DFT results

When AlSb (F-43m) with Cd replacing 1.56% of the Al atoms (2.7×10²⁰ cm⁻³) (r2SCAN+rVV10 cell dimensions of the dopant-free crystal, periodic dopants in the neutral charge state, local point group -43m) is calculated with r2SCAN meta-GGA (remark: not checked against measurements), the mean nearest-neighbor distance of Cd is 2.759 Å, the displacement of Cd from the lattice site is 0.00 Å and the mean nearest-neighbor distance of the replaced atom in the undoped host is 2.667 Å.
We ran r2SCAN meta-GGA on AlAs (F-43m) with Cd on 3.12% of the Al sites (6.8×10²⁰ cm⁻³) (periodic array of neutral dopants, at the undoped r2SCAN lattice, site symmetry -43m) (remark: not checked against measurements) and found that its mean nearest-neighbor distance of Cd is 2.596 Å, its displacement of Cd from the lattice site is 0.00 Å and its mean nearest-neighbor distance of the replaced atom in the undoped host is 2.459 Å.